Simulation summary

r²SCAN+U run on CrMgBaF₇ [P2₁/c, No. 14] finished: electron effective mass mn* (density of states) = 10 m_e, effective conduction band density of states (300 K) = 8.2e+20 cm⁻³, E(next same-spin CB) − E(lowest CB) = 0.00 eV, separation between Ec↑ and Ec↓ = 0.91 eV, density of states effective mass of holes = 27 m_e, effective DOS Nv (T = 300 K) = 3.4e+21 cm⁻³
r²SCAN+rVV10 run on C₁₂H₁₀Cl₂N₂O₆ [P1̄, No. 2] finished: electron effective mass mn* (density of states) = 6.5 m_e, effective conduction band density of states (300 K) = 4.1e+20 cm⁻³, energy separation between the two lowest conduction bands = 1.22 eV, effective hole mass = 4.1 m_e, density of states effective mass of holes = 4.8 m_e, effective DOS Nv (T = 300 K) = 2.6e+20 cm⁻³
DFT (r2SCAN) run on LiAg2AsO4 [I-4] finished: electron effective mass mn* (density of states) = 0.39 m_e, effective conduction band density of states (300 K) = 6.1e+18 cm⁻³, energy separation between the two lowest conduction bands = 4.60 eV, effective hole mass = 3.1 m_e, density of states effective mass of holes = 9.6 m_e, effective DOS Nv (T = 300 K) = 7.5e+20 cm⁻³
r²SCAN+rVV10 run on C11H8FN3O [Pc] finished: electron effective mass mn* (density of states) = 6.4 m_e, effective conduction band density of states (300 K) = 4.1e+20 cm⁻³, energy separation between the two lowest conduction bands = 0.00 eV, effective hole mass = 4.1 m_e, density of states effective mass of holes = 4.4 m_e, effective DOS Nv (T = 300 K) = 2.3e+20 cm⁻³
DFT (r2SCAN) run on AlZnIrTi [F4̄3m, No. 216] finished: electron effective mass mn* (density of states) = 2.8 m_e, effective conduction band density of states (300 K) = 1.1e+20 cm⁻³, energy separation between the two lowest conduction bands = 0.34 eV, effective hole mass = 0.82 m_e, density of states effective mass of holes = 3.9 m_e, effective DOS Nv (T = 300 K) = 1.9e+20 cm⁻³
DFT (r2SCAN) run on Al₃CuLa₄O₁₂ [Im3̄m, No. 229] finished: electron effective mass mn* (density of states) = 8.3 m_e, effective conduction band density of states (300 K) = 6e+20 cm⁻³, E(next same-spin CB) − E(lowest CB) = 0.00 eV, effective hole mass = 3.3 m_e, density of states effective mass of holes = 8.1 m_e, effective DOS Nv (T = 300 K) = 5.8e+20 cm⁻³
r²SCAN+U run on MoMgF₆ [R3̄, No. 148] finished: electron effective mass mn* (density of states) = 13 m_e, effective conduction band density of states (300 K) = 1.2e+21 cm⁻³, E(next same-spin CB) − E(lowest CB) = 3.17 eV, separation between Ec↑ and Ec↓ = 1.16 eV, effective hole mass = 19 m_e, density of states effective mass of holes = 21 m_e
r²SCAN+rVV10 run on Li5InBr8 [F-43m] finished: electron effective mass mn* (density of states) = 0.31 m_e, effective conduction band density of states (300 K) = 4.4e+18 cm⁻³, energy separation between the two lowest conduction bands = 3.28 eV, effective hole mass = 2.2 m_e, density of states effective mass of holes = 7.0 m_e, effective DOS Nv (T = 300 K) = 4.7e+20 cm⁻³
DFT (r2SCAN) run on Li₁₂Na₂KRbSi₄O₁₆ [I4/m, No. 87] finished: electron effective mass mn* (density of states) = 0.54 m_e, effective conduction band density of states (300 K) = 1e+19 cm⁻³, energy separation between the two lowest conduction bands = 1.16 eV, effective hole mass = 4.6 m_e, density of states effective mass of holes = 5.8 m_e, effective DOS Nv (T = 300 K) = 3.5e+20 cm⁻³
DFT (r2SCAN) run on EuPaO4 [R-3m] finished: electron effective mass mn* (density of states) = 5.1 m_e, effective conduction band density of states (300 K) = 2.9e+20 cm⁻³, E(next same-spin CB) − E(lowest CB) = 2.61 eV, separation between Ec↑ and Ec↓ = 2.35 eV, effective hole mass = 8.2 m_e, density of states effective mass of holes = 9.5 m_e
r²SCAN+rVV10 run on C₁₁H₆Cl₂FN [P1̄, No. 2] finished: electron effective mass mn* (density of states) = 3.9 m_e, effective conduction band density of states (300 K) = 1.9e+20 cm⁻³, energy separation between the two lowest conduction bands = 0.00 eV, effective hole mass = 4.5 m_e, density of states effective mass of holes = 5.7 m_e, effective DOS Nv (T = 300 K) = 3.4e+20 cm⁻³
r²SCAN+rVV10 run on Cu₂CeK₂Se₄ [C2/m, No. 12] finished: electron effective mass mn* (density of states) = 25 m_e, effective conduction band density of states (300 K) = 3.1e+21 cm⁻³, energy separation between the two lowest conduction bands = 0.01 eV, effective hole mass = 1.3 m_e, density of states effective mass of holes = 4.1 m_e, effective DOS Nv (T = 300 K) = 2.1e+20 cm⁻³
r²SCAN+rVV10 run on VCoCs₂S₄ [Fddd, No. 70] finished: electron effective mass mn* (density of states) = 13 m_e, effective conduction band density of states (300 K) = 1.2e+21 cm⁻³, E(next same-spin CB) − E(lowest CB) = 0.00 eV, effective hole mass = 2.7 m_e, density of states effective mass of holes = 3.7 m_e, effective DOS Nv (T = 300 K) = 1.8e+20 cm⁻³
DFT (r2SCAN) run on W₂Bi₃SbO₁₂ [P1, No. 1] finished: electron effective mass mn* (density of states) = 3.2 m_e, effective conduction band density of states (300 K) = 1.5e+20 cm⁻³, energy separation between the two lowest conduction bands = 0.83 eV, effective hole mass = 4.1 m_e, density of states effective mass of holes = 5.2 m_e, effective DOS Nv (T = 300 K) = 3e+20 cm⁻³
r²SCAN+rVV10 run on C₁₀H₁₁ClO₃ [Cc, No. 9] finished: electron effective mass mn* (density of states) = 12 m_e, effective conduction band density of states (300 K) = 1e+21 cm⁻³, energy separation between the two lowest conduction bands = 0.00 eV, effective hole mass = 10 m_e, density of states effective mass of holes = 13 m_e, effective DOS Nv (T = 300 K) = 1.2e+21 cm⁻³
r²SCAN+rVV10 run on NpSr₂Rb₃Te₆ [C2/m, No. 12] finished: electron effective mass mn* (density of states) = 3.4 m_e, effective conduction band density of states (300 K) = 1.6e+20 cm⁻³, E(next same-spin CB) − E(lowest CB) = 0.03 eV, effective hole mass = 3.7 m_e, density of states effective mass of holes = 7.1 m_e, effective DOS Nv (T = 300 K) = 4.8e+20 cm⁻³
DFT (r2SCAN) run on O3-type NaCrS2 [R-3m] finished: electron effective mass mn* (density of states) = 2.4 m_e, effective conduction band density of states (300 K) = 9.2e+19 cm⁻³, E(next same-spin CB) − E(lowest CB) = 0.71 eV, separation between Ec↑ and Ec↓ = 0.30 eV, effective hole mass = 4.4 m_e, density of states effective mass of holes = 9.6 m_e
r²SCAN+rVV10 run on GaLaSe₂ [C2, No. 5] finished: electron effective mass mn* (density of states) = 0.34 m_e, effective conduction band density of states (300 K) = 5e+18 cm⁻³, energy separation between the two lowest conduction bands = 1.16 eV, effective hole mass = 0.39 m_e, density of states effective mass of holes = 2.0 m_e, effective DOS Nv (T = 300 K) = 6.9e+19 cm⁻³
DFT (r2SCAN) run on Lu₂TlF₇ [Cmmm, No. 65] finished: electron effective mass mn* (density of states) = 1.6 m_e, effective conduction band density of states (300 K) = 5.2e+19 cm⁻³, energy separation between the two lowest conduction bands = 0.77 eV, effective hole mass = 7.7 m_e, density of states effective mass of holes = 9.0 m_e, effective DOS Nv (T = 300 K) = 6.8e+20 cm⁻³
r²SCAN+rVV10 run on Sr₂LiNaBr₆ [R3, No. 146] finished: electron effective mass mn* (density of states) = 0.35 m_e, effective conduction band density of states (300 K) = 5.2e+18 cm⁻³, energy separation between the two lowest conduction bands = 1.26 eV, effective hole mass = 3.9 m_e, density of states effective mass of holes = 3.8 m_e, effective DOS Nv (T = 300 K) = 1.9e+20 cm⁻³
DFT (r2SCAN) run on Cu₃Sr₂O₄Cl₂ [I4/mmm, No. 139] finished: electron effective mass mn* (density of states) = 1.9 m_e, effective conduction band density of states (300 K) = 6.5e+19 cm⁻³, E(next same-spin CB) − E(lowest CB) = 0.69 eV, separation between Ec↑ and Ec↓ = 0.04 eV, effective hole mass = 1.4 m_e, density of states effective mass of holes = 2.1 m_e
r²SCAN+U run on CsLiUCl5 [C2/c] finished: electron effective mass mn* (density of states) = 6.9 m_e, effective conduction band density of states (300 K) = 4.6e+20 cm⁻³, E(next same-spin CB) − E(lowest CB) = 0.00 eV, separation between Ec↑ and Ec↓ = 0.60 eV, effective hole mass = 22 m_e, density of states effective mass of holes = 12 m_e
DFT (r2SCAN) run on V₂UNa₃S₆ [C2/m, No. 12] finished: electron effective mass mn* (density of states) = 6.0 m_e, effective conduction band density of states (300 K) = 3.7e+20 cm⁻³, E(next same-spin CB) − E(lowest CB) = 0.00 eV, separation between Ec↑ and Ec↓ = 0.59 eV, effective hole mass = 3.2 m_e, density of states effective mass of holes = 4.5 m_e
r²SCAN+U+rVV10 run on Mn₂K₃Cl₇ [I4/mmm, No. 139] finished: electron effective mass mn* (density of states) = 8.9 m_e, effective conduction band density of states (300 K) = 6.6e+20 cm⁻³, E(next same-spin CB) − E(lowest CB) = 0.00 eV, effective hole mass = 6.0 m_e, density of states effective mass of holes = 7.0 m_e, effective DOS Nv (T = 300 K) = 4.7e+20 cm⁻³
DFT (r2SCAN) run on Mo₂AmNaO₈ [I4̄, No. 82] finished: electron effective mass mn* (density of states) = 14 m_e, effective conduction band density of states (300 K) = 1.3e+21 cm⁻³, E(next same-spin CB) − E(lowest CB) = 1.16 eV, separation between Ec↑ and Ec↓ = 1.30 eV, effective hole mass = 34 m_e, density of states effective mass of holes = 23 m_e
r²SCAN+U run on MnZn₂O₃ [Cc, No. 9] finished: electron effective mass mn* (density of states) = 0.23 m_e, effective conduction band density of states (300 K) = 2.8e+18 cm⁻³, E(next same-spin CB) − E(lowest CB) = 4.01 eV, effective hole mass = 2.1 m_e, density of states effective mass of holes = 2.8 m_e, effective DOS Nv (T = 300 K) = 1.1e+20 cm⁻³
DFT (r2SCAN) run on Li2AcInO4 [I-42m] finished: electron effective mass mn* (density of states) = 0.41 m_e, effective conduction band density of states (300 K) = 6.7e+18 cm⁻³, energy separation between the two lowest conduction bands = 1.90 eV, effective hole mass = 3.8 m_e, density of states effective mass of holes = 7.9 m_e, effective DOS Nv (T = 300 K) = 5.6e+20 cm⁻³
DFT (r2SCAN) run on SmO₂H [P2₁/m, No. 11] finished: electron effective mass mn* (density of states) = 0.48 m_e, effective conduction band density of states (300 K) = 8.4e+18 cm⁻³, energy separation between the two lowest conduction bands = 0.50 eV, effective hole mass = 2.0 m_e, density of states effective mass of holes = 2.2 m_e, effective DOS Nv (T = 300 K) = 8.4e+19 cm⁻³
r²SCAN+rVV10 run on Tl₂KRb₃Cl₆ [C2/m, No. 12] finished: electron effective mass mn* (density of states) = 0.64 m_e, effective conduction band density of states (300 K) = 1.3e+19 cm⁻³, energy separation between the two lowest conduction bands = 0.90 eV, effective hole mass = 7.1 m_e, density of states effective mass of holes = 10 m_e, effective DOS Nv (T = 300 K) = 8.2e+20 cm⁻³
DFT (r2SCAN) run on Ca2Mg(CO3)3 [P31c] finished: electron effective mass mn* (density of states) = 2.3 m_e, effective conduction band density of states (300 K) = 8.9e+19 cm⁻³, energy separation between the two lowest conduction bands = 0.00 eV, effective hole mass = 7.3 m_e, density of states effective mass of holes = 16 m_e, effective DOS Nv (T = 300 K) = 1.6e+21 cm⁻³
DFT (r2SCAN) run on Ba₃RbSbO₆ [R3̄c, No. 167] finished: electron effective mass mn* (density of states) = 0.43 m_e, effective conduction band density of states (300 K) = 7.1e+18 cm⁻³, energy separation between the two lowest conduction bands = 0.62 eV, effective hole mass = 6.7 m_e, density of states effective mass of holes = 15 m_e, effective DOS Nv (T = 300 K) = 1.4e+21 cm⁻³
DFT (r2SCAN) run on Na2Y2SnS6 [C2/m] finished: electron effective mass mn* (density of states) = 1.7 m_e, effective conduction band density of states (300 K) = 5.5e+19 cm⁻³, energy separation between the two lowest conduction bands = 1.64 eV, effective hole mass = 1.5 m_e, density of states effective mass of holes = 2.9 m_e, effective DOS Nv (T = 300 K) = 1.2e+20 cm⁻³